First-principles data

With HSE06, we obtain for TaLu₂YO₇ (space group Cmcm) ((001) biaxial strain, ε = +2.25%) a calculated direct gap Eg,dir of 4.997 eV, a strain energy per atom of 12.17 meV atom⁻¹ and a mean in-plane normal stress in the tension-positive convention of 6.387 GPa.
Calculations on Mg7NiO8 (space group P4/mmm) with SevenNet-l3i5 (machine-learned potential) yield a lowest optical phonon frequency at Γ (imaginary shown as negative) of 158.6 cm⁻¹.
With MS2, we obtain for Ni₂Ag₃F₇ (space group I4/mmm) (P = 16 GPa) a total magnetic moment per atom of 0.33 μ_B/atom.
With PET-OMAD-S (machine-learned potential), we obtain for In₂Cu₃Sb (space group Amm2) an E_f of 0.14 eV per atom.
With HSE12, we obtain for Cu₂LaCaSi₄ (space group Amm2) a calculated energy band gap of 0.00 eV.
With HSE06, we obtain for PtTi2Se2Te4 (space group P-6m2) (on the lattice of PtMo2Se2Te4) a calculated energy band gap of 0.00 eV.
Calculations on ZnIr₂Sc₄ (space group R3̄m) with HSE06 yield an electronic density of states near the Fermi level (within about 0.2 eV) of 0.525 states/eV per atom.
With r2SCAN+rVV10, we obtain for VZr₂HfSe₈ (space group P2/m) a total magnetic moment per atom of 0.10 μ_B/atom.
Calculations on AlCuMg₂S₄ (space group I4̄2m) with HSE06 yield an atomic volume of 20.6 Å³ per atom.
With GGA-PBEsol, we obtain for CdMgC₂N₄ (space group R3̄m) (constrained to the MgZnC₂N₄ lattice) a me* of 0.92 m_e.
With PET-OMat-S (machine-learned potential), we obtain for VAg8 (space group I4/mmm) an elastic constant C44 of 38.53 GPa, a Poisson's ratio (Voigt–Reuss–Hill average) of 0.377, a longitudinal sound velocity vl (polycrystalline) of 3.476 km s⁻¹, a transverse sound velocity vt of the polycrystalline aggregate of 1.544 km s⁻¹ and a θD from elastic constants of 199.1 K.
Calculations on V3Cr5 (space group P4/mmm) (+2% biaxial strain in the (110) plane) with GGA-PBEsol yield a calculated energy band gap of 0.00 eV.
Calculations on RaRbF₆ (space group P3̄) with GGA-PBEsol yield an atomic volume of 17.2 Å³ per atom.
Calculations on 2H delafossite AlCuO₂ (uniaxial strain ε = +2.4% along [112̄0]) with GW (G0W0 from PBEsol) yield a calculated energy band gap of 3.05 eV.
Calculations on PdTa (space group P4/nmm) ((001) biaxial strain, ε = +1.5%) with PET-MAD-S 1.6 (machine-learned potential) yield a strain energy per atom of 5.805 meV atom⁻¹ and a mean in-plane normal stress in the tension-positive convention of 3.650 GPa.
With PET-OMat-S (machine-learned potential), we obtain for SnAuPd (space group R3m) a lowest optical phonon frequency at Γ (imaginary shown as negative) of 107.4 cm⁻¹.
With r²SCAN, we obtain for HfZrN₂ (space group P3m1) a density of 10.49 g cm⁻³, a mean distance to the closest neighbouring atom of 2.254 Å, a lattice constant a of 3.216 Å, a lattice parameter c of 15.79 Å and an avg. NN distance at the Hf site (6 neighbors) of 2.248 Å.
With GGA-PBEsol, we obtain for Co₂RuV (space group P4/mmm) an elastic constant C13 of 209.3 GPa, an elastic constant C33 of 434.1 GPa, an elastic constant C44 of 209.3 GPa, a Poisson's ratio (Voigt–Reuss–Hill average) of 0.274, a longitudinal sound velocity vl (polycrystalline) of 7.047 km s⁻¹ and a transverse sound velocity vt of the polycrystalline aggregate of 3.931 km s⁻¹.
With r²SCAN, we obtain for Al₂Ag₃Sr (space group P6/mmm) (uniaxial strain ε = -1.5% along [0001]) an electronic density of states near the Fermi level (within about 0.2 eV) of 0.468 states/eV per atom and a uniaxial stress σ (positive in tension) of -1.617 GPa.
Calculations on Co₂Mg₂Si₃ (space group C2/m) with PET-OMat-S (machine-learned potential) yield a bulk elastic modulus of 107 GPa.
Calculations on GaAl₃Au₂Ti₂ (space group Fmmm) with GGA-PBEsol yield an atomic volume of 15.5 Å³ per atom.
With N12, we obtain for C₁₄H₁₄N₄Se₆ (space group P1̄) (remark: doubtful: it includes the strain energy of another functional's geometry) an E_f of 0.05 eV per atom.
Calculations on LiNbO3-type ZnSnO3 (space group R3c) (+1.5% biaxial strain in the (11-20) plane, other dimensions held) with PBE0 yield a calculated energy band gap of 3.58 eV. Experimentally, unstrained ZnSnO3 (R3c) has a band gap of 3.4 eV.
Calculations on Ca₂N₂Br (space group C2/c) ((010) biaxial strain, ε = +1%) with LDA (remark: doubtful: the average over energy may be far from the value at the Fermi level itself, and can even change the other way) yield an electronic density of states near the Fermi level (within about 0.2 eV) of 0.414 states/eV per atom.